IrS₂ (C2/m, #12) / r²SCAN / Drude plasma energy ħΩ_p 2.04 eV / Fermi velocity vF (rms) 2.73 ×10⁵ m/s / ρλ 33.4 ×10⁻¹⁶ Ω m² / ωp,min 1.52 eV / maximum Drude plasma frequency 2.36 eV / resistivity–mean free path product along the best axis 25.2 ×10⁻¹⁶ Ω m²
Mg₂Pt₄CuSi₃ (P4̄m2, #115) / r²SCAN / Drude plasma energy ħΩ_p 4.29 eV / Fermi velocity vF (rms) 6.34 ×10⁵ m/s / ρλ 17.4 ×10⁻¹⁶ Ω m² / ωp,min 3.37 eV / maximum Drude plasma frequency 4.68 eV / resistivity–mean free path product along the best axis 14.3 ×10⁻¹⁶ Ω m²
Mn3Ni12Sn (P4/mmm) / r²SCAN / Drude plasma energy ħΩ_p 4.37 eV / Fermi velocity vF (rms) 3.93 ×10⁵ m/s / ρλ 12.3 ×10⁻¹⁶ Ω m² / ωp,min 4.04 eV / maximum Drude plasma frequency 4.53 eV / resistivity–mean free path product along the best axis 10.9 ×10⁻¹⁶ Ω m²
YPt3P (I4mm) / r²SCAN / Drude plasma energy ħΩ_p 3.97 eV / Fermi velocity vF (rms) 5.47 ×10⁵ m/s / ρλ 17.6 ×10⁻¹⁶ Ω m² / ωp,min 3.96 eV / maximum Drude plasma frequency 3.97 eV / resistivity–mean free path product along the best axis 16.4 ×10⁻¹⁶ Ω m²